Simulation summary

compound, space group, theory, result
AlIrFeHf, No. 216, r2SCAN, energy offset between the first and second valence bands 0.00 eV
RhMgSi, No. 62, r2SCAN, orbital-resolved DOS at E_F for Rh 4d (eV⁻¹ per Rh atom) 0.41; orbital-resolved DOS at E_F for Si 3p (eV⁻¹ per Si atom) 0.45